Calculated properties

## InMnNb₂ (space group P4/mmm), -0.5% biaxial strain in the (001) plane
PBEsol results
DOS near E_F (about ±0.2 eV): 0.747 states/eV per atom
mean Fermi speed: 3.451 10⁵ m/s
strain energy per atom: 0.988 meV/atom
avg. in-plane stress (+ = tension): -1.749 GPa

## SrRhHgGa2 (space group P4/mmm)
SevenNet-0 (machine-learned potential) results
C11: 122.5 GPa
C12: 33.22 GPa
C13: 23.56 GPa
C33: 111.6 GPa
C44: -3.54 GPa